Crystal  Space group  Theory  Remark  Enthalpy of formation [eV atom⁻¹]  measured
α-MoO3  Pnma  rev-vdW-DF2  -  -2.1  formation enthalpy -745 kJ/mol (orthorhombic, 298 K)
ordered InTe₀.₅Se₀.₂₅S₀.₂₅  #6  MACE-MPA-0+D3(BJ) (machine-learned potential)  -  -0.4  -
ordered Sn₀.₅Ge₀.₅TiO₄  #47  AM05  -  -2.4  -
ZrBe₅  #155  PW91  -  0.3  -
MnFeNi  P3m1  SevenNet-l3i5 (machine-learned potential)  -  0.0  -
ZrSn₃Se₇S  #8  PBE+D3(BJ)  -  -0.6  -
In₃Ga₃P₅Sb  #6  PET-OMat-S (machine-learned potential)  -  -0.2  -
NbWTi₂O₈  #8  PW91  doubtful: it includes the strain energy of another functional's geometry  -2.7  -